r2SCAN gives La₂Ir₂Cu in C2/c an average interband ε₂ between 800 and 2500 nm of 31.